With r2SCAN + spin-orbit coupling, we obtain for C11H13FN2O5 (P-1) a valence-band spin-splitting energy of 0.00 meV, a spin-splitting parameter α of the valence band of 0.00 eV Å, a conduction-electron spin splitting of 0.00 meV and a SOC-induced spin-splitting parameter α (conduction band) of 0.00 eV Å.
With r2SCAN + spin-orbit coupling, we obtain for cesium calcium magnesium antimonide (Cs2CaMgSb2) (P-4m2) a valence-band spin-splitting energy of 0.00 meV, a conduction-electron spin splitting of 0.00 meV and a SOC-induced spin-splitting parameter α (conduction band) of 0.12 eV Å.